First-principles data

According to r2SCAN meta-GGA, ordered MgS0.25Se0.75 in Pm-3m (-1.6% uniaxial deformation along [110]) has a computed Eg of 2.50 eV.